Calculations on SiH4 adsorbed on amorphous Si3N4 with 4.3×10¹⁴ cm⁻² NH2 and 4.3×10¹⁴ cm⁻² NH (1.16 nm² cell, gas at 10 Pa) with transition-state theory on HSE06-D3(BJ)//r2SCAN+rVV10 (remark: not checked against measurements; one patch of a glass that a learned potential made; the slab has a lower form) yield a log10 of the equilibrium fractional coverage by the intact molecule, ignoring reactions (250 °C) of -6.5.

Calculations on the (B_Ge–V_Si) defect complex in zinc-blende Si0.5Ge0.5 (an ordered alloy, in its lowest form at each charge) with r2SCAN (remark: not checked against measurements) yield a lowest principal value of the elastic dipole (positive if it expands the crystal) (charge +1, Fermi level at the valence band top) of -14.8 eV, a middle principal value of the elastic dipole (positive if it expands the crystal) (charge +1, Fermi level at the valence band top) of -14.8 eV and a highest principal value of the elastic dipole (positive if it expands the crystal) (charge +1, Fermi level at the valence band top) of -0.7 eV.

Calculations on the B + Na system (two neutral atoms in free space) (lowest electronic state found, spin-unrestricted) with scalar-relativistic r2SCAN yield an expectation value of S² (0.25 Å apart) of 2.12, an expectation value of S² (0.3 Å apart) of 6.00, an expectation value of S² (0.35 Å apart) of 2.00, an expectation value of S² (0.4 Å apart) of 2.00, an expectation value of S² (0.45 Å apart) of 2.00 and an expectation value of S² (0.5 Å apart) of 2.00.

Calculations on a Ga atom (bonded to 4 O; 3.81 Å from the defect) at interstitial H (charge -1; as H on metal; nearest metals Ga at 1.7 Å, Ga at 1.8 Å, Ga at 2.3 Å, Ga at 2.8 Å and In at 3.3 Å) in amorphous indium gallium oxide with an atomic In:Ga ratio of 1:5 with r2SCAN (remark: not checked against measurements; a learned potential made the glass; usually not the lowest form at this charge; without the cell's charged background, about 0.2 eV higher per unit of positive charge; with the core hole its sign may differ) yield an initial-state Ga 1s binding-energy shift (relative to its element's mean in the defect-free film) of -0.17 eV and an initial-state Ga 1s binding-energy shift (relative to the same atom without the defect) of -0.07 eV.